{"formula": "clean β-Si3N4(0001) surface", "case": "C atom (bonded to 2 H and 2 C; C-C 1.49 to 1.53 Å) of intact adsorbed Ru(EtCp)2, surface coverage 0.67 nm⁻²", "xc": "PBEsol ΔSCF on r²SCAN+rVV10 geometries", "remark": "its lab check passed, but had no case like this; the surface is metastable, as it has a lower form; partly dissociated, with a bond stretched by over 18%", "BE(C 1s) relative to E_vac of the surface prior to adsorption (single-line experimental calibration) [eV]": 290.76}
{"formula": "hydroxylated β-Ga2O3(010), with 5.8 terminal OH and 5.8 bridging OH per nm²", "case": "C atom (in C4H10AlO; bonded to 3 H and Al) of the adsorbed product of the step O-H* + AlMe2(OiPr) → O-AlMe(OiPr)* + CH4, coverage 0.73 per nm²", "xc": "r²SCAN ΔSCF on r²SCAN+rVV10 geometries", "remark": "its lab check passed, but had no case like this; the product may have lower forms", "BE(C 1s) relative to E_vac of the surface prior to adsorption (single-line experimental calibration) [eV]": 288.32}
{"formula": "(-111)-oriented monoclinic ZrO2 after surface hydroxylation (4.5 × 10¹⁴ OH/cm² in bridging sites)", "case": "C atom (bonded to 2 H and 2 C) of intact adsorbed EtCOOH, surface coverage 0.75 nm⁻²", "xc": "PBEsol ΔSCF on r²SCAN+rVV10 geometries", "remark": "its lab check passed, but had no case like this; at best metastable, as a reacted form is lower; a bond of the surface opens", "BE(C 1s) relative to E_vac of the surface prior to adsorption (single-line experimental calibration) [eV]": 290.21}
{"formula": "(101) face of alpha-cristobalite SiO2 carrying 4.9 hydroxyls per square nanometre as single silanols", "case": "C atom (in C7H14HfN3; bonded to H, 2 C and Hf; one of 5 alike) of the adsorbed product of the step O-Hf(C5H5)(NMe2)2* + N2H4 → O-Hf(C5H5)(NMe2)(NHNH2)* + HNMe2 (earlier: HfCp(NMe2)3 binds at O-H and loses NMe2 as HNMe2), surface coverage 0.61 nm⁻²", "xc": "PBEsol ΔSCF on r²SCAN+rVV10 geometries", "remark": "its lab check passed, but had no case like this; the product may have lower forms", "BE(C 1s) relative to E_vac of the surface prior to adsorption (single-line experimental calibration) [eV]": 290.54}
{"formula": "GaN(0001) with NH3 adsorbed on a quarter of the first-layer Ga atoms and NH2 on all the others", "case": "C atom (in C5HF6O2, which has no bond to the surface; bonded to 3 F and C; one of 2 alike) of reacted hexafluoroacetylacetone (enol) (split into C5HF6O2 (with no bond to the surface) and H (on N)), surface coverage 0.95 nm⁻²", "xc": "r²SCAN ΔSCF on r²SCAN+rVV10 geometries", "remark": "its lab check passed, but had no case like this; the slab has an unscreened polarization field; the slab's own field lowers the top's lines by roughly 0.2 eV against the substrate's; other products may be lower", "BE(C 1s) relative to E_vac of the surface prior to adsorption (single-line experimental calibration) [eV]": 296.03}
{"formula": "W(110) surface with a 1/2 ML (2×1) oxygen overlayer in threefold sites", "case": "C atom (in C6H14N; bonded to H, N and 2 C; C-N 1.50 Å, C-C 1.53 to 1.54 Å) of the adsorbed product of the step SiH3(NiPr2) → SiH3* + NiPr2*, surface coverage 0.88 nm⁻²", "xc": "PBEsol ΔSCF on r²SCAN+rVV10 geometries", "remark": "its lab check passed, but had no case like this; the product may have lower forms", "binding energy of the C 1s photoemission line (zero at the Fermi level, calibrated using one measured line) [eV]": 285.22}
{"formula": "clean Ta(110)", "case": "C atom (in C6H18N3Ti; bonded to 3 H and N; C-N 1.44 Å) of the adsorbed product of the step Ti(NMe2)4 → Ti(NMe2)3* + NMe2*, surface coverage 0.81 nm⁻²", "xc": "PBEsol ΔSCF on r²SCAN+rVV10 geometries", "remark": "its lab check passed, but had no case like this; the product may have lower forms; the hole is probably overscreened in this small cell", "binding energy of the C 1s photoemission line (zero at the Fermi level, calibrated using one measured line) [eV]": 285.57}
{"formula": "OH-terminated m-HfO2(-111) (terminal OH: 2.3 nm⁻², bridging OH: 2.3 nm⁻²)", "case": "C atom (bonded to 4 C; one of 2 alike) of intact adsorbed 2,2,6,6-tetramethyl-3,5-heptanedione (enol), surface coverage 0.57 nm⁻²", "xc": "PBEsol ΔSCF on r²SCAN+rVV10 geometries", "remark": "its lab check passed, but had no case like this; at best metastable, as a reacted form is lower", "BE(C 1s) relative to E_vac of the surface prior to adsorption (single-line experimental calibration) [eV]": 290.91}
{"formula": "hydroxylated hexagonal La2O3(0001) surface at a coverage of 10.0 OH nm⁻²", "case": "C atom (bonded to O and 2 C, and to O of the surface) of intact adsorbed acetylacetone (enol), surface coverage 0.83 nm⁻²", "xc": "PBEsol ΔSCF on r²SCAN+rVV10 geometries", "remark": "its lab check passed, but had no case like this; one of several forms of this termination; the surface is metastable, as it has a lower form; at best metastable, as a reacted form is lower; a bond of the surface opens; a little less sure, as it converged slowly", "BE(C 1s) relative to E_vac of the surface prior to adsorption (single-line experimental calibration) [eV]": 291.26}
{"formula": "hydroxylated anatase TiO2(001), with 4.7 terminal OH per nm²", "case": "C atom (bonded to 2 H, N and C; one of 3 alike) of intact adsorbed NEt3, coverage 0.78 per nm²", "xc": "r²SCAN ΔSCF on r²SCAN+rVV10 geometries", "remark": "the real surface's full reconstruction is left out; at best metastable, as a reacted form is lower", "BE(C 1s) relative to E_vac of the surface prior to adsorption (single-line experimental calibration) [eV]": 290.80}
{"formula": "amorphous Si2N2O terminated with 1.7 NH2, 3.4 OH and 3.4 NH per nm²", "case": "C atom (in CF2; bonded to 2 F, and to N and Si of the surface) of reacted CF2 (inserted into a surface Si-N bond), surface coverage 0.85 nm⁻²", "xc": "PBEsol ΔSCF on r²SCAN+rVV10 geometries", "remark": "its lab check passed, but had no case like this; one small patch, and a learned potential made the glass; the surface is metastable, as it has a lower form; other products may be lower", "BE(C 1s) relative to E_vac of the surface prior to adsorption (single-line experimental calibration) [eV]": 293.85}
{"formula": "Si(100)-(2×1), with one OH and one H on each dimer, and every OH on the same side of the row", "case": "C atom (in C6H19AlN3; bonded to 3 H and N; C-N 1.48 Å; one of 2 alike) of reacted Al(NMe2)3 (turned into C6H19AlN3 (with H from the slab, on O)), coverage 0.85 per nm²", "xc": "r²SCAN ΔSCF on r²SCAN+rVV10 geometries", "remark": "its lab check passed, but had no case like this; the surface is metastable, as it has a lower form; other products may be lower", "BE(C 1s) relative to E_vac of the surface prior to adsorption (single-line experimental calibration) [eV]": 291.16}